Simulation summary

GeSi8C9 (I-4m2) | DFT-r2SCAN | Debye sound velocity: 8.12 km s⁻¹ | longitudinal sound velocity along the fastest direction: 12.55 km s⁻¹ | minimum sound velocity over all directions: 6.20 km s⁻¹ | polycrystalline specific acoustic impedance ρv_L: 41.7 MRayl | minimum lattice thermal conductivity at 300 K (Cahill model): 1.71 W/(m·K)
LiMgBr3 (R-3) | DFT-HSE06 | position of the strongest Raman peak (HSE06): 130 cm^-1 | HSE06 Raman efficiency of the most intense line above 50 cm⁻¹: 54.6 10⁻⁹ per cm and steradian | HSE06 Raman efficiency summed over all non-longitudinal modes above 50 cm⁻¹: 98.2 10⁻⁹ per cm and steradian | fraction of the total integrated Raman intensity in the strongest peak (HSE06): 56 % | highest zone-centre vibrational wavenumber from HSE06, excluding the LO shift: 297 cm^-1
Sn2HgSe3 (C2/c) | r2SCAN+rVV10 | magnetization M: 0.00 μB/atom
NaPd3Tl5 (P6/mmm) | DFT-r2SCAN | rigidity modulus: 7 GPa | Young's modulus (Y): 21 GPa
CoReSm (Imma) | DFT-r2SCAN | incompressibility: 138 GPa
InGa12AlN14 (Pmm2), temperature: 300, bands: hse06, carriers: holes, doping: 19 | strained cells' levels (r2SCAN, without spin-orbit coupling) | deformation potential E_def of the valence band: 2.9 eV
GaVO4 (P21/c) | DFT-r2SCAN | ε(0): 7.7
Pt4SrAs6 (R-3), temperature: 600, bands: hse06, carriers: electrons, doping: 19 | perturbation theory (r2SCAN) | electronic relative permittivity εel provided to AMSET: 18.9